[r²SCAN] Cu₄Au₄Ge (I4/mmm): average interband ε₂ between 800 and 2500 nm = 51
[r²SCAN] Nb10C7 (C2/m): average interband ε₂ between 800 and 2500 nm = 46